1. hexagonal Si3 Ti5 [No. 193], C bound to the Ti vacancy, the lowest of the inequivalent Ti sites, C next to 5 Ti, including the vacancy's formation, C taken from diamond, removed Ti referred to the pure element: RPBE on rescaled r²SCAN geometries (remark: not checked against measurements; a site further from the vacancy may bind it more) solution energy without ZPE correction 2.24 eV
2. orthorhombic Mo1 N1 [No. 62], Ar bound to the Mo vacancy, Ar neighbors: 6 N + 8 Mo, incl. vacancy formation energy, μ(Ar) from Ar(g), μ(Mo) from elemental Mo: PBEsol on rescaled r²SCAN geometries (remark: not checked against measurements; the defect's cell may have distorted, which slightly raises its energy) solution energy without ZPE correction 8.49 eV, solution energy E_sol with r²SCAN ZPE 8.54 eV
3. hexagonal Al1 C1 V2 [No. 194], Al-site Au (Au_Al): DFT (r2SCAN) (remark: not checked against measurements) heat of solution of gold (references: bulk Au and bulk Al) 0.53 eV
4. non-crystalline InGaZnO4, one Kr atom, most favorable site in one cell, center to nearest glass atom 2.12 Å before insertion, shortest contact after insertion 2.74 Å for Kr–Zn: rev-vdW-DF2 on r²SCAN+rVV10 geometries (remark: not checked against measurements; a learned potential made the glass; bonds of the glass change) ΔE_sol (free gas → dissolved state, negative if exothermic) 1.30 eV